First-principles data

compound & space group & case & method & remark & result \\
\hline
tetragonal Ba-Mn-Bi compound BaMn2Bi2 & I4/mmm & - & GGA-PBEsol & not the ground state & computed band gap 0.00 eV \\
monoclinic Sc-Zr compound Sc4Zr & C2/m & Hf_{Sc} defect, 1 of 24 replaced & HSE12s & - & density of states within about 0.4 eV of the Fermi level 1.176 states/eV per atom \\
orthorhombic calcium gallium oxide Ca2Ga2O5 & Ima2 & Zr_{Ga} defect (4-fold site), 1 of 8 replaced & GGA-PBEsol & - & substitution energy -1.33 eV \\
tetragonal Ta-Rh-Pt compound Ta5Rh4Pt & P4/mmm & (110) face, 8.0 Å thin film & GGA-PBEsol & - & work function 4.60 eV \\
double perovskite Sr2AlNbO6 & - & Cd_{Nb} defect, 1 of 4 replaced & GGA-PBEsol & doubtful: the moment doesn't fit the electron count, so bands are partly filled on this k-mesh & net spin moment of the cell 1.762 μB; largest spin moment on one atom 0.223 μB \\
Ni2GaSi & P4/mmm & (110) surface, 5.9 Å film & HSE & - & computed band gap 0.00 eV \\
orthorhombic indium copper gallium oxide InCu3Ga4O8 & Pmm2 & V_{Cu}^× defect (site 1 of 3), 32-atom supercell, referenced to the pure elements & r²SCAN & - & defect formation energy 1.18 eV \\
tetragonal NbAsO5 & P4/n & Sn_{Nb} defect, 1 of 4 replaced & TASK & - & net spin moment of the cell 1.001 μB; largest spin moment on one atom 0.714 μB \\
pyrochlore Lu2Ti2O7 & Fd-3m & - & DD-r2SCANH & - & median energy of the optical transitions 9.114 eV \\
trigonal In3GaPAs3 & P3m1 & (11-20) face, 10.5 Å thin film & r²SCAN & - & surface energy 0.52 J/m² \\
tetragonal Mn-Co-Ga compound MnCoGa & I4mm & (100) face, 4.4 Å thin film & HSE & - & net moment 1.98 μB per atom \\
tetragonal Mg-Ag-In compound Mg4AgIn5 & P4/mmm & - & r²SCAN & - & lattice constant a 3.206 Å; lattice constant c 21.56 Å \\
tetragonal thallium mercury tin telluride Tl2HgSnTe4 & I-42m & (100) face, 12.6 Å thin film & optB88-vdW & - & ionization potential 5.32 eV \\
orthorhombic zirconium tantalum molybdenum sulfide ZrTaMo2S8 & Pmm2 & - & BEEF-vdW & - & density of states within about 0.4 eV of the Fermi level 0.527 states/eV per atom \\
trigonal InGaSeTe & P3m1 & O_{i}^× defect, 36-atom supercell, referenced to the pure elements & rVV10 & - & defect formation energy -1.95 eV \\
orthorhombic ZnGeN2 & Pna21 & (010) face, 6.4 Å thin film & HSE & - & electron affinity 3.94 eV \\